Crystal  System  Method  Remark  Photoluminescence linewidth at 0 K for recombination of a conduction-band electron with the defect in charge state -1 [eV]  FWHM at 0 K of the luminescence from hole capture by a centre of charge -2 [eV]
4H-carborundum  aluminum incorporated on the silicon sublattice next to aluminum incorporated on the silicon sublattice, h-site Si next to h-site Si, N↑ − N↓ equivalent to 1 μB with defect charge -1 and 0 μB with defect charge -2  HSE  the pair isn't bound at some charges; such values missed their lab check  0.41  0.32